DFT results

Q: What does r2SCAN+D3(BJ)-ATM give for VMgO3 in R-3 (spins alternating (10-10) planes)?
A: The largest single-site spin moment (m_max) is 0.776 μB and the ΔE with respect to the FM-initialized state is -99.21 meV per V atom.

Q: What does PBEsol give for Pt3Mo in Pmmn?
A: The elastic Debye temperature θ_D is 329.6 K.

Task: estimate the PBEsol result for SrGaTaO5 in C2/c (-0.75% uniaxial strain along [010]).
Answer: calculated band gap 3.6 eV

Task: estimate the SevenNet-0+D3(BJ) (machine-learned potential) result for CdBeSiO4 in I-4 (on the lattice of BeCdGeO4).
Answer: modulus of rigidity (Hill average) 51.14 GPa, VRH-averaged elastic modulus E 127.1 GPa, c11 172.5 GPa, c12 60.18 GPa, c13 56.69 GPa and c33 89.63 GPa